Within AM05, ordered HgSe0.5S0.5 (space group P-4m2) is found to have a ΔH_mix relative to HgSe (F-43m) and HgS (F-43m) of 5.900 meV/atom.